Simulation summary

Calculations on tetragonal CaSc4Ir5 in P4/mmm, #123 with r²SCAN yield a theoretical band gap with spin-orbit coupling of 0.00 eV.
Calculations on tetragonal Sc2IrAl8 in P4/mmm, #123 with r²SCAN yield a theoretical band gap with spin-orbit coupling of 0.00 eV.